At the r2SCAN level, monoclinic Gd₄CCl₅ in C2/m, monoclinic shows a bulk modulus B0 of 37 GPa.